Task: estimate the PBEsol result for trigonal Zr9Mo3PdRh5 (space group P-31m, trigonal) (middle one of the dopant pairs).
Answer: density of states within about 0.4 eV of the Fermi level 0.616 states/eV per atom and interaction energy of the pair (negative for attraction) -0.077 eV

Q: What does LDA give for tetragonal TiRhCu (space group I4mm, tetragonal)?
A: The density of states within about 0.4 eV of the Fermi level is 0.613 states/eV per atom.

Task: estimate the PBEsol result for a (001) slab of Hf2PtAu (≈13-Å-thick layer with the outermost Hf substituted by Sc, indices in the ordered crystal's lattice basis).
Answer: calculated band gap 0.0 eV

Q: What does r2SCAN give for a neutral Al monovacancy (next to 5 Al, 5 Co and 4 Ru) in tetragonal RuCo3CuAl3 (space group P4mm, tetragonal) (calculated in a cell of 32 atoms)?
A: The mean outward shift of the defect site's first shell of neighbours is -0.030 Å and the largest shift of a host atom is 0.069 Å.

Task: estimate the PBEsol result for a Nb-for-U substitution in orthorhombic UPd2Ga (space group Pnma, orthorhombic) (12.5% Nb doping).
Answer: lattice constant a 7.773 Å, lattice constant b 6.700 Å, lattice constant c 5.411 Å, mean distance from the doped site to its 15 nearest neighbours 3.137 Å and change in volume per atom -1.573 %

Q: What does r2SCAN give for Hf3TaMn4 (space group P4/mmm) (remark: doubtful)?
A: The shear modulus (Hill average) is 74.52 GPa, the Young's modulus (Hill average) is 155.1 GPa, the elastic constant C11 is 184.7 GPa, the elastic constant C12 is -4.60 GPa, the elastic constant C13 is -4.85 GPa and the elastic constant C33 is 165.9 GPa.

Task: estimate the HSE06 result for monoclinic Zr2TiSiO8 (space group Pm, monoclinic) (remark: doubtful: the cell and its end members may not have kept one structure).
Answer: energy of mixing from ZrTiO4 and ZrSiO4 in the Pmn21 structure 0.562 meV/atom

Q: What does r2SCAN give for a neutral Ru-on-Ir antisite in Hf3Ru2Ir (space group P4/mmm) (24-atom cell)?
A: The density of states within about 0.4 eV of the Fermi level is 0.473 states/eV per atom.

Q: What does BEEF-vdW give for a Ru-for-Al substitution in pseudobrookite-type aluminium titanate (1 out of 12)?
A: The net spin moment of the cell is 0.999 μB and the largest spin moment on one atom is 0.773 μB.

Task: estimate the GAM result for a (100)-oriented surface of tetragonal U2Co2Al (space group P4/mbm, tetragonal) (film thickness 7.0 Å) (remark: doubtful: it includes the strain energy of another functional's geometry).
Answer: surface energy 1.9 J/m²

Q: What does HSE12s give for a neutral Sc antisite on the Hf site in cubic ScHf6N8 (space group Fm-3m, cubic) (calculated in a cell of 30 atoms)?
A: The density of states within about 0.4 eV of the Fermi level is 0.125 states/eV per atom.

Q: What does r2SCAN give for a Ru-for-Os substitution in tetragonal K2OsBr6 (potassium hexabromoosmate(IV)) (space group I4/m, tetragonal) (1 out of 4)?
A: The lattice constant a is 7.253 Å, the lattice constant c is 10.58 Å, the mean distance from the doped site to its 6 nearest neighbours is 2.502 Å and the change in volume per atom is 0.033 %.

Task: estimate the PBEsol result for a (11-20)-oriented surface of rhombohedral RbScS2 (space group R-3m, rhombohedral) (film thickness 5.7 Å).
Answer: electron affinity 2.7 eV

Task: estimate the PBEsol+DMFT result for a (100) film of Fe5Rh (about 13 Å thick).
Answer: calculated band gap 0.0 eV

Task: estimate the r2SCAN result for a Ta-for-Fe substitution in cubic FeAl (iron monoaluminide) (space group Pm-3m, cubic) (1 out of 16) (remark: doubtful).
Answer: density of states within about 0.4 eV of the Fermi level 0.500 states/eV per atom, spin polarisation near the Fermi level -54.52 %, net spin moment of the cell 20.38 μB and largest spin moment on one atom 2.502 μB

Q: What does BEEF-vdW give for orthorhombic CsRb3F8 (space group Immm, orthorhombic) (remark: doubtful: it includes the strain energy of another functional's geometry)?
A: The formation energy is -1.9 eV per atom.